First-principles data

At the DFT-PBEsol level, the (10-10) surface of Hf2GaN in P63/mmc (8.3 Å film) shows a mean density of states in a window of roughly ±0.2 eV centred on E_F of 0.568 states/eV per atom. At the DFT-HSE06 level, the (110) surface of Hf5Fe4Zn in P4/mmm (6.6 Å film) (remark: doubtful) shows a work function Φ of 4.28 eV.